Calculated properties

formula  symmetry  method  result
rhombohedral MgZr₂  R3̄m  DFT-r2SCAN  interband imaginary permittivity ε″ at 0.5 eV 24; interband imaginary permittivity ε″ at 0.75 eV 50; interband imaginary permittivity ε″ at 1 eV 47; interband imaginary permittivity ε″ at 1.25 eV 39; interband imaginary permittivity ε″ at 1.5 eV 35; interband imaginary permittivity ε″ at 2 eV 24
tetragonal CrCuAl₂  P4/mmm  DFT-r2SCAN  interband imaginary permittivity ε″ at 3 eV 18; interband imaginary permittivity ε″ at 5 eV 10
hexagonal ThNi₂Al₃  P6/mmm  DFT-r2SCAN  interband imaginary permittivity ε″ at 3 eV 13; interband imaginary permittivity ε″ at 5 eV 12
orthorhombic Mg₅TaIr₆  Immm  DFT-r2SCAN  interband imaginary permittivity ε″ at 3 eV 14; interband imaginary permittivity ε″ at 5 eV 8.3